First-principles data

transition-state theory on ωB97M-V//r2SCAN+rVV10 run on Si(100)-(2×1), with one H on each dimer atom, etch step (*Si)2(*SiH)SiH + MeOH(g) → (*Si)2(*SiH)Si(OCH3) + H2(g) (MeOH replacing H), 1.18 nm² cell (remark: r2SCAN+rVV10 missed its lab check on barriers) finished: log10 of the rate of crossing the barrier in s⁻¹ (from the gas at 1 Torr, per free site, 25 °C) = -19.7, log10 of the rate of crossing the barrier in s⁻¹ (from the gas at 1 Torr, per free site, 250 °C) = -10.6, log10 of the rate of crossing the barrier in s⁻¹ (from the gas at 1 Torr, per free site, 600 °C) = -5.6, log10 of the rate constant of crossing the barrier in s⁻¹ (from the adsorbed state, 25 °C) = -14.4, log10 of the rate constant of crossing the barrier in s⁻¹ (from the adsorbed state, 250 °C) = -3.3, log10 of the rate constant of crossing the barrier in s⁻¹ (from the adsorbed state, 600 °C) = 2.6